With r2SCAN, we obtain for Ta6Ru5Pt (Immm) a mean Ta Bader volume of 13.5 Å3, a mean Ru Bader volume of 17.9 Å3 and a mean Pt Bader volume of 19.7 Å3.
Calculations on Sr2Pt3InAl4 (P-4m2) with r2SCAN yield an Al 3p orbital occupancy per atom of 2.3 and an occupied Al 3p band center relative to the Fermi level of -3.12 eV.